Au2TiAl [Fm-3m], (100) surface, ending in TiAl over 2 Au
functional: r2SCAN
work function: 3.94 eV

Sr2AgZn7 [P-4m2, tetragonal], (001) surface plane, Sr-terminated, with Zn and AgZn beneath
functional: r2SCAN
work function: 2.25 eV

La5Sn3O [I4/mcm], (101) surface, ending in half a plane of La over Sn
functional: r2SCAN
work function: 2.57 eV

Y2Ru2Si2C [C2/m, monoclinic], (100) surface plane, C-terminated, with Y beneath
functional: r2SCAN
work function: 3.22 eV

MoN2 [P-6m2, hexagonal], (10-10) surface plane, terminated by 2 N, with Mo beneath
functional: r2SCAN
work function: 4.96 eV

BaSrMg2 [Fm-3m, cubic], (110) surface plane, BaSrMg2-terminated, with BaSrMg2 beneath
functional: r2SCAN
work function: 2.62 eV

FeAl3 [P42/mnm, tetragonal], (111) surface plane, terminated by a half-occupied layer of Al, with Al beneath
functional: r2SCAN
work function: 4.25 eV

Cu7Si [Fm-3m, cubic], (100) surface plane, Cu3Si-terminated, with 4 Cu beneath
functional: r2SCAN
work function: 4.54 eV

Cr3SnN [P-4m2, tetragonal], (110) surface plane, terminated by 2 Cr, with CrSnN beneath
functional: r2SCAN
work function: 3.68 eV

Sr5Nb5O17 [Pnnm], (010) surface, ending in O over Sr
functional: r2SCAN
work function: 3.55 eV

Y3ZrN4 [Cmmm, orthorhombic], (110) surface plane, terminated by a half-occupied layer of Y, with 2 N beneath
functional: r2SCAN
work function: 3.31 eV

Ag2ZnSnTe2S2 [Fmm2, orthorhombic], (001) surface plane, terminated by a half-occupied layer of Ag, with 2 Te beneath
functional: r2SCAN+rVV10
work function: 3.86 eV

BaSrCuZn [R3m, rhombohedral], (0001) surface plane, Ba-terminated, with CuZn beneath
functional: r2SCAN+rVV10
work function: 2.66 eV

Ba2La3Si7 [P-62m, hexagonal], (0001) surface plane, La3Si3-terminated, with Ba2Si4 beneath
functional: r2SCAN
work function: 3.00 eV

Mn2Co21B6 [Fm-3m, cubic], (100) surface plane, terminated by a half-occupied layer of Mn, with B beneath
functional: r2SCAN
work function: 4.26 eV

Ti4CN [P21/c, monoclinic], (001) surface plane, terminated by 2 Ti, with CN beneath
functional: r2SCAN
work function: 2.84 eV

Nb4CuSi [P4/mcc, tetragonal], (100) surface plane, terminated by a half-occupied layer of Cu, with Nb beneath
functional: r2SCAN
work function: 4.08 eV

Y3In5 [Cmcm], (001) surface, ending in In over 2 Y
functional: r2SCAN
work function: 3.80 eV

MgHfZn4 [P6/mmm, hexagonal], (0001) surface plane, terminated by a half-occupied layer of Mg, with 2 Zn beneath
functional: r2SCAN
work function: 3.28 eV

Co6Al5Si [Cmmm], (001) surface, ending in 3 Al over 3 Co
functional: r2SCAN
work function: 3.91 eV

LaOs4B4 [P42/n, tetragonal], (001) surface plane, Os2B2-terminated, with La beneath
functional: r2SCAN
work function: 4.09 eV

ZrRhGa [P-62m, hexagonal], (11-21) surface plane, Rh-terminated, with Ga beneath
functional: r2SCAN
work function: 4.36 eV

SrAl2 [Imma, orthorhombic], (110) surface plane, Al-terminated, with Sr beneath
functional: r2SCAN
work function: 2.87 eV

MoNiP2 [P63/mmc, hexagonal], (0001) surface plane, terminated by a half-occupied layer of Ni, with P beneath
functional: r2SCAN
work function: 4.59 eV